crystal	method	W_sep [J/m2]	shortest nearest-neighbour distance across the interface [Å]	Φ(film) − Φ(substrate) [eV]
Ti₅Te₄(110) [I4/m] with a NbRu(101) [P4/mmm] overlayer	r²SCAN+rVV10	2.26	2.49	0.67